DFT results

monoclinic HfO2 in P2_1/c, C atom occupying an O lattice site next to a La atom occupying a Hf lattice site, charge -2, spin 1/2, on the O site with 4 Hf at a mean 2.20 Å, about C1 symmetry, nucleus: La with 6 O at 2.25 to 2.46 Å and 1 C at 2.37 Å, part of the defect, 2.37 Å from the atom with the most spin / r2SCAN on HSE06 geometries (remark: the isotropic part lacks core polarization) / ¹³⁹La Fermi contact hyperfine coupling 366 MHz / anisotropic ¹³⁹La hyperfine coupling constant b (A∥ = a + 2b) 72.4 MHz
OH-terminated amorphous SiO2 (4.1 OH nm⁻²), gain peak (mostly the antisymmetric deformation of CH3 bonded to O) in the infrared difference spectrum (after less before, reacting groups only, field normal to the surface, 20 cm-1 line width) of the step O-H* + SiMe3(OMe) → O-SiMe2(OMe)* + CH4, 1.5 nm² cell / r2SCAN+rVV10 (remark: not checked against measurements; one small patch, and a learned potential made the glass; the product may have lower forms) / infrared intensity per cell of a single line as high as the gain peak 4.5 km/mol